{"compound": "NiGaAlS4 (nickel gallium aluminum sulfide)", "space_group": "P4122", "method": "r²SCAN+rVV10", "largest atomic moment [μB]": 1.39, "magnetisation [T]": 0.00, "lead of parallel spins over the best other order [meV per magnetic atom]": -20.9}
{"compound": "NaLiCuOF2", "space_group": "P1", "method": "DFT (r2SCAN)", "density [g/cm³]": 3.92, "energy above competing phases [meV/atom]": 54, "cohesive energy [eV/atom]": 4.10}